* InAuSr (Pnma), after r2SCAN structural relaxation, unit cell with b < a < c: LAK + Boltzmann transport with a constant relaxation time (remark: the same calculation in r2SCAN missed its lab check on Hall coefficients for a constant mean free path; the mean Hall coefficient's sign depends on the scattering that is assumed) low-field Hall coefficient R0 for H ∥ a at T = 295 K 8.45 ×10⁻¹⁰ m³/C, ordinary Hall effect (OHE) coefficient in a weak b-axis magnetic field at 295 K (negative for electrons) -2.54 ×10⁻¹⁰ m³/C, low-field ordinary RH (295 K, H ∥ c) 4.82 ×10⁻¹⁰ m³/C, direction-averaged ordinary low-field Hall coefficient RH at 295 K (negative for electrons) 3.58 ×10⁻¹⁰ m³/C